Simulation summary

* antimony trifluoride (Ama2): r2SCAN+rVV10 number of 5s electrons per antimony atom in filled states 1.7, occupied Sb 5s band centre relative to the VBM -4.84 eV, number of 5p electrons per antimony atom in filled states 1.1, occupied Sb 5p band centre relative to the VBM -3.71 eV, number of 2p electrons per fluorine atom in filled states 5.6, occupied F 2p band centre relative to the VBM -3.38 eV
* Ca3PdP2 (Pnma): DFT-r2SCAN number of 4d electrons per palladium atom in filled states 9.5, occupied Pd 4d band centre relative to the VBM -3.28 eV, number of 3p electrons per phosphorus atom in filled states 4.7, occupied P 3p band centre relative to the VBM -2.55 eV
* RbLi₆NpO₆ (R-3m): r2SCAN+U number of 4p electrons per rubidium atom in filled states 5.9, occupied Rb 4p band centre relative to the VBM -11.33 eV, number of 6d electrons per neptunium atom in filled states 1.7, occupied Np 6d band centre relative to the VBM -3.99 eV, number of 5f electrons per neptunium atom in filled states 3.6, occupied Np 5f band centre relative to the VBM -1.67 eV
* Tl₃TaSe₃S (R3m): r2SCAN+rVV10 number of 3p electrons per sulfur atom in filled states 4.5, occupied S 3p band centre relative to the VBM -2.07 eV